Simulation summary

Within PBEsol with spin–orbit coupling, Pt2CuIn (P4/mmm, #123) is found to have an a-axis resistivity at room temperature of 10 μΩ·cm and a ρc(300 K) of 6.1 μΩ·cm.

Within r²SCAN, KZn2(BO3)Cl2 (R32) is found to have a Raman shift Δν̃ of the most intense peak of 93 cm^-1, a Raman peak area percent (strongest line) of 55, a scattering efficiency of the strongest Raman line of 46 ×10⁻⁹ per cm per sr, a Raman efficiency summed over all modes of 84 ×10⁻⁹ per cm per sr and an average high-frequency dielectric constant ε∞ of 2.40.